Calculated properties

formula  symmetry  method  result  lab value
Fe3AlC  R-3m  r2SCAN  D_calc 6.18 g/cc; E_compound − E_competing phases 114 meV per atom; cohesive energy per atom 5.07 eV atom⁻¹; DOS(EF) 0.64 per eV per atom  -
SmSF  P4/nmm  r2SCAN  D_calc 6.47 g/cc; E_compound − E_competing phases -47 meV per atom  density 6.49 g/cm³ (tetragonal PbFCl type, X-ray density)
Ni2GeTe  P3m1  r2SCAN  D_calc 7.13 g/cc; E_compound − E_competing phases 251 meV per atom; cohesive energy per atom 3.87 eV atom⁻¹; DOS(EF) 0.52 per eV per atom  -
SrSc₂Se₄  Pnma  r2SCAN+rVV10  D_calc 4.72 g/cc; E_compound − E_competing phases 32 meV per atom; cohesive energy per atom 5.11 eV atom⁻¹  -
AcAlN₂  P4/nmm  r2SCAN+rVV10  D_calc 8.32 g/cc; E_compound − E_competing phases 98 meV per atom; cohesive energy per atom 5.75 eV atom⁻¹  -
AgPo₂Br  P2₁/c  r2SCAN+rVV10  D_calc 7.77 g/cc; E_compound − E_competing phases 27 meV per atom; cohesive energy per atom 2.59 eV atom⁻¹  -
Zr3Al  Pm-3m  r2SCAN  D_calc 5.96 g/cc; E_compound − E_competing phases -8 meV per atom; cohesive energy per atom 5.47 eV atom⁻¹; DOS(EF) 0.69 per eV per atom  density 5.971 g/cm³ (X-ray density)
Sm₂MgSiO₆  R-3  r2SCAN  D_calc 7.08 g/cc; E_compound − E_competing phases 54 meV per atom  -
SmRh₂Ge₂  I4/mmm  r2SCAN  D_calc 9.38 g/cc; E_compound − E_competing phases -69 meV per atom; DOS(EF) 0.52 per eV per atom  -
Rb₂Pt₃Tl₅  Fmmm  r2SCAN  D_calc 10.08 g/cc; E_compound − E_competing phases 7 meV per atom; cohesive energy per atom 3.12 eV atom⁻¹; DOS(EF) 0.30 per eV per atom  -
1T'''-molybdenum disulfide  -  r2SCAN+rVV10  D_calc 4.82 g/cc; E_compound − E_competing phases 191 meV per atom; cohesive energy per atom 4.85 eV atom⁻¹  MoS2 (P63/mmc): cohesive energy 5.18 eV per atom; MoS2 (molybdenite, P63/mmc): density 5.06 g/cm³
Gd₂PtAl₄Si₂  I4/mmm  r2SCAN  D_calc 6.52 g/cc; E_compound − E_competing phases 4 meV per atom; cohesive energy per atom 4.94 eV atom⁻¹; DOS(EF) 0.34 per eV per atom  -
YHfSi  I4/mmm  r2SCAN  D_calc 7.31 g/cc; E_compound − E_competing phases 90 meV per atom; cohesive energy per atom 5.70 eV atom⁻¹; DOS(EF) 0.81 per eV per atom  -
CrB-type HfNi  -  r2SCAN  D_calc 12.32 g/cc; E_compound − E_competing phases -76 meV per atom; cohesive energy per atom 6.01 eV atom⁻¹; DOS(EF) 0.56 per eV per atom  -
beta-zinc molybdate  -  r2SCAN  D_calc 5.72 g/cc; E_compound − E_competing phases -26 meV per atom; cohesive energy per atom 5.06 eV atom⁻¹  ZnMoO4 (P-1): density 4.34 g/cm³
ZrP (zirconium monophosphide)  Fm-3m  r2SCAN+rVV10  D_calc 5.52 g/cc; E_compound − E_competing phases 43 meV per atom; cohesive energy per atom 6.29 eV atom⁻¹; DOS(EF) 0.45 per eV per atom  density 5.43 g/cm³ (α, X-ray)